We ran r2SCAN+rVV10 on neutral antisite indium on the nickel sublattice (In_{Ni}) (site 2 of 2) in InNi6Sb (P-6m2, no. 187) (supercell of 24 atoms) and found that its DOS near E_F (about ±0.4 eV) is 0.687 states/eV per atom.
We ran MS-PBEl on Ti6CO2 (P-31m, no. 162) and found that its DOS near E_F (about ±0.4 eV) is 0.765 states/eV per atom.
When lead replacing titanium (Pb_{Ti}) in NiAs-type titanium monoselenide (1 in every 18 substituted) is calculated with DFT (PBEsol), the DOS near E_F (about ±0.4 eV) is 0.682 states/eV per atom.
We ran HSE06 hybrid DFT on gold replacing platinum (Au_{Pt}) in AlPtCaSr (R3m, no. 160) (with 7.69% gold) and found that its DOS near E_F (about ±0.4 eV) is 0.645 states/eV per atom.
We ran HSEsol on a neutral hydrogen interstitial (H_{i}) in Zr6B2CS3 (P-1, no. 2) (supercell of 36 atoms) and found that its DOS near E_F (about ±0.4 eV) is 0.260 states/eV per atom.
When sodium replacing niobium (Na_{Nb}) in β-diniobium carbide (1 in every 18 substituted) is calculated with HSE06 hybrid DFT, the DOS near E_F (about ±0.4 eV) is 0.373 states/eV per atom.
When tin replacing scandium (Sn_{Sc}) in scandium arsenide (ScAs) (P63/mmc, no. 194) (1 in every 16 substituted) is calculated with r2SCAN meta-GGA, the DOS near E_F (about ±0.4 eV) is 0.193 states/eV per atom.
When a neutral B interstitial in YSc2Zn (P4/mmm) (32-atom cell) is calculated with OFR2, the DOS near E_F (about ±0.4 eV) is 1.198 states/eV per atom.
When a neutral C vacancy in Si5C (P-3m1) (36-atom cell) is calculated with r2SCAN meta-GGA, the DOS near E_F (about ±0.4 eV) is 0.140 states/eV per atom.
When lithium replacing gold (Li_{Au}) in Cu3Au (Pmmm, no. 47) (1 in every 8 substituted) is calculated with HSE06 hybrid DFT, the DOS near E_F (about ±0.4 eV) is 0.233 states/eV per atom.
When CoRhP (P4/nmm, no. 129) is calculated with HSE06 hybrid DFT, the DOS near E_F (about ±0.4 eV) is 0.530 states/eV per atom.
We ran HISS on CuNiRu2 (P2/m, no. 10) and found that its DOS near E_F (about ±0.4 eV) is 0.778 states/eV per atom.